DFT results

According to PET-OMat-S+D3(BJ) (machine-learned potential), In4Se3S (Cm) has a lowest optical phonon at the zone centre (negative if imaginary) of 40.15 cm⁻¹.
According to DFT-PBEsol, CuPt-ordered InGaP2 has a lowest optical phonon at the zone centre (negative if imaginary) of 62.57 cm⁻¹.
According to PBEsol+D3(BJ), Sb2STe2 (R3m) has a lowest optical phonon at the zone centre (negative if imaginary) of 56.50 cm⁻¹.
According to SevenNet-l3i5 (machine-learned potential), Zr3Si5C8 (P3m1) has a lowest optical phonon at the zone centre (negative if imaginary) of 15.82 cm⁻¹.
According to DFT-PBE, CuAlSSe (R3m) (biaxially strained by -2.25% in the (11-20) plane) has a lowest optical phonon at the zone centre (negative if imaginary) of 53.52 cm⁻¹.
At the PET-OMat-S (machine-learned potential) level, Si3C2Ge (P3m1) shows a lowest optical phonon at the zone centre (negative if imaginary) of 124.8 cm⁻¹.
According to PET-MAD-S 1.6 (machine-learned potential), Cd3AsSb (Cmme) has a lowest optical phonon at the zone centre (negative if imaginary) of -46.93 cm⁻¹.
At the DFT (LDA) level, CuAu-ordered GaAlAs2 shows a lowest optical phonon at the zone centre (negative if imaginary) of 85.24 cm⁻¹.
According to DFT-PBE, vanadium difluoride (VF2) (P4_2/mnm) (biaxially strained by -1% in the (001) plane) has a lowest optical phonon at the zone centre (negative if imaginary) of 52.10 cm⁻¹.
At the Vashishta (force field) level, indium monophosphide (InP) (-2% [111] uniaxial strain) shows a lowest optical phonon at the zone centre (negative if imaginary) of 324.6 cm⁻¹.
At the DFT-PBE level, fluorite-type Al2Cu (Fm-3m) (at 10 GPa) shows a lowest optical phonon at the zone centre (negative if imaginary) of 294.9 cm⁻¹.
According to DFT-PBEsol, an isolated sheet of ScSbSeTe2 has a lowest optical phonon at the zone centre (negative if imaginary) of 47.85 cm⁻¹.
At the DFT-PBEsol level, MgZnO2 (P4/mmm) (-1.5% [110] uniaxial strain) shows a lowest optical phonon at the zone centre (negative if imaginary) of 177.1 cm⁻¹ and a mean electronic relative permittivity of 4.256.
According to DFT (LDA), Mg3SeTe2 (Imm2) (biaxially strained by +2.25% in the (010) plane) has a lowest optical phonon at the zone centre (negative if imaginary) of 51.88 cm⁻¹.
According to SevenNet-0 (machine-learned potential), NbV3O8 (Pmmm) has a lowest optical phonon at the zone centre (negative if imaginary) of -122.7 cm⁻¹.
At the PET-OMAD-S (machine-learned potential) level, Ta2Nb2Si3Ge (Pm) shows a lowest optical phonon at the zone centre (negative if imaginary) of 37.65 cm⁻¹.
According to MACE-MPA-0 (machine-learned potential), Cu4In3GaO8 (P-3m1) has a lowest optical phonon at the zone centre (negative if imaginary) of 23.08 cm⁻¹.
At the EAM (force field) level, Co5AgCu2 (Pm) shows a lowest optical phonon at the zone centre (negative if imaginary) of 90.95 cm⁻¹.
According to rigid-ion Morse (force field), rutile tin(IV) oxide (shear strain of +2.25% between the [100] and [001] directions) has a lowest optical phonon at the zone centre (negative if imaginary) of 171.0 cm⁻¹.
According to DFT (LDA), β-MoSi2 (P6222) (+2.4% uniaxial strain along [1-100]) has a lowest optical phonon at the zone centre (negative if imaginary) of 197.9 cm⁻¹.
According to DFT-PBEsol, Al2NbSbO8 (Cm) has a lowest optical phonon at the zone centre (negative if imaginary) of 114.6 cm⁻¹, a mean electronic relative permittivity of 3.990 and a long-wavelength refractive index (mean over directions) of 1.997.
According to PET-OMat-S (machine-learned potential), tetragonal strontium magnesium molybdenum oxide (-1.2% [100] uniaxial strain) has a lowest optical phonon at the zone centre (negative if imaginary) of 39.95 cm⁻¹.
At the DFT-PBE level, K2NaCl3 (P-3m1) shows a lowest optical phonon at the zone centre (negative if imaginary) of 71.03 cm⁻¹, a mean electronic relative permittivity of 2.363, a long-wavelength refractive index (mean over directions) of 1.537 and a birefringence (extraordinary less ordinary index) of 0.003.
According to DFT-PBEsol, Li2TaNbO6 (R-3) (-3.6% [0001] uniaxial strain) has a lowest optical phonon at the zone centre (negative if imaginary) of -112.2 cm⁻¹, a mean electronic relative permittivity of 5.918, a long-wavelength refractive index (mean over directions) of 2.433 and a birefringence (extraordinary less ordinary index) of 0.051.
At the DFT-PBEsol level, SnGeO4 (Cmmm) (-0.5% biaxial strain in the (001) plane) shows a lowest optical phonon at the zone centre (negative if imaginary) of 112.8 cm⁻¹.
According to PET-MAD-S 1.6 (machine-learned potential), SnSi4C5 (R3m) (at 12 GPa) has a lowest optical phonon at the zone centre (negative if imaginary) of 99.01 cm⁻¹.
According to rev-vdW-DF2, tetragonal hafnium(II) hydride has a lowest optical phonon at the zone centre (negative if imaginary) of 1055 cm⁻¹.
At the DFT (LDA) level, Al2PAs (P3m1) shows a lowest optical phonon at the zone centre (negative if imaginary) of 49.13 cm⁻¹, a mean electronic relative permittivity of 8.862, a long-wavelength refractive index (mean over directions) of 2.977 and a birefringence (extraordinary less ordinary index) of -0.001.
According to optB88-vdW, GeSSe (P3m1) has a lowest optical phonon at the zone centre (negative if imaginary) of 124.8 cm⁻¹.
According to DFT-PBEsol, Zr3Zn (Pmm2) has a lowest optical phonon at the zone centre (negative if imaginary) of 23.44 cm⁻¹.
According to MACE-MPA-0 (machine-learned potential), GeScSbS4 (I-4m2) has a lowest optical phonon at the zone centre (negative if imaginary) of -161.1 cm⁻¹.
At the PET-OMat-S (machine-learned potential) level, Tl2InBi3 (P-3m1) shows a lowest optical phonon at the zone centre (negative if imaginary) of 13.90 cm⁻¹.